First-principles data

[ωB97M-V/SMD//B3LYP-D4 with no outer waters and a literature proton hydration energy] reaction [Pd(HSO4)(H2O)3]⁺(aq) ⇌ [Pd(SO4)(H2O)3](aq) + H⁺(aq), ligand, in any protonation state: sulfate (remark: this method missed its lab check; the method's mean absolute error on like measurements is 4.1 log units): pKa (25 °C) = -7.8, standard reaction Gibbs energy at 25 °C = -44.7 kJ/mol
[ωB97M-V/C-PCM//B3LYP-D4 with no outer waters and a literature proton hydration energy] the aqueous equilibrium [Te(C4H3O6)(OH)4]⁻ ⇌ [Te(C4H2O6)(OH)4]²⁻ + H⁺, ligand, in any protonation state: L-tartrate (remark: the same calculation in ωB97M-V/SMD missed its lab check): pKa (25 °C) = 2.1
[r²SCAN-D4/SMD//B3LYP-D4 with no outer waters and a literature proton hydration energy] aqueous-phase deprotonation [Ga(C2H3N3)2(H2O)4]³⁺ → [Ga(C2H3N3)2(OH)(H2O)3]²⁺ + H⁺, ligand, in any protonation state: 1,2,4-triazole (remark: the same calculation in ωB97M-V/SMD missed its lab check; the method's mean absolute error on like measurements is 4.0 log units): pKa (25 °C) = -1.9
[ωB97M-V/C-PCM//B3LYP-D4 with no outer waters and a literature proton hydration energy] reaction of [As(C2O4)(OH)] with H2O in water to give [As(C2O4)(OH)2]⁻ and H⁺, ligand, in any protonation state: oxalate (remark: the same calculation in ωB97M-V/SMD missed its lab check): pKa (25 °C) = -0.9
[ωB97M-V/C-PCM//B3LYP-D4 with no outer waters and a literature proton hydration energy] conversion of aqueous [Hg(C2H3N3)(H2O)5]²⁺ to [Hg(C2H3N3)(OH)(H2O)]⁺ and H⁺ accompanied by loss of 3 H2O molecules, ligand, in any protonation state: 1,2,4-triazole (remark: the same calculation in ωB97M-V/SMD missed its lab check): pKa (25 °C) = -4.0
[ωB97M-V/SMD//B3LYP-D4 with no outer waters and a literature proton hydration energy] ionization of [Cu(C2H3N3)2(H2O)3]²⁺ in water to H⁺ and the conjugate base [Cu(C2H2N3)(C2H3N3)(H2O)3]⁺, ligand, in any protonation state: 1,2,4-triazole (remark: this method missed its lab check; the method's mean absolute error on like measurements is 4.1 log units): pKa (25 °C) = 2.4, standard reaction Gibbs energy at 25 °C = 13.8 kJ/mol
[LC-ωPBE-D3(BJ)/SMD//B3LYP-D4 with no outer waters and a literature proton hydration energy] reaction [Ce(C4H4O6)(H2O)6]⁺(aq) ⇌ [Ce(C4H4O6)(OH)(H2O)5](aq) + H⁺(aq), ligand, in any protonation state: L-tartrate (remark: the same calculation in ωB97M-V/SMD missed its lab check; the method's mean absolute error on like measurements is 4.1 log units): pKa (25 °C) = 12.0
[ωB97M-V/SMD//B3LYP-D4 with no outer waters and a literature proton hydration energy] reaction [Sn(C5H7O2)(H2O)2]⁺(aq) ⇌ [Sn(C5H7O2)(OH)(H2O)](aq) + H⁺(aq), ligand, in any protonation state: acetylacetonate (remark: this method missed its lab check; the method's mean absolute error on like measurements is 4.1 log units): pKa (25 °C) = 3.6, standard reaction Gibbs energy at 25 °C = 20.4 kJ/mol
[PBE0-D3(BJ)/SMD//B3LYP-D4 with no outer waters and a literature proton hydration energy] the aqueous equilibrium [Zr(C6H5O7)(OH)(H2O)4] ⇌ [Zr(C6H5O7)(OH)2(H2O)2]⁻ + H2O + H⁺, ligand, in any protonation state: citrate (remark: the same calculation in ωB97M-V/SMD missed its lab check; the method's mean absolute error on like measurements is 4.1 log units): pKa (25 °C) = 1.9
[r²SCAN-D4/SMD//B3LYP-D4 with no outer waters and a literature proton hydration energy] aqueous equilibrium [Ce(C2HO4)(H2O)8]³⁺ ⇌ [Ce(C2O4)(H2O)6]²⁺ + 2 H2O + H⁺, ligand, in any protonation state: oxalate (remark: the same calculation in ωB97M-V/SMD missed its lab check; the method's mean absolute error on like measurements is 4.0 log units): pKa (25 °C) = -12.5
[LC-ωPBE-D3(BJ)/SMD//B3LYP-D4 with no outer waters and a literature proton hydration energy] loss of H⁺ from [Zr(C2H3O2)(OH)(H2O)5]²⁺ with uptake of H2O, giving [Zr(C2H3O2)(OH)2(H2O)5]⁺ in aqueous solution, ligand, in any protonation state: acetate (remark: the same calculation in ωB97M-V/SMD missed its lab check; the method's mean absolute error on like measurements is 4.1 log units): pKa (25 °C) = 5.4
[r²SCAN-D4/SMD//B3LYP-D4 with 12 explicit outer waters] ionization of [Mg(C6H6O7)(H2O)3] in water to its conjugate base [Mg(C6H5O7)(H2O)3]⁻ and H⁺, ligand, in any protonation state: citrate (remark: the same calculation in ωB97M-V/SMD missed its lab check; the method's mean absolute error on like measurements is 2.6 log units): pKa (25 °C) = -0.2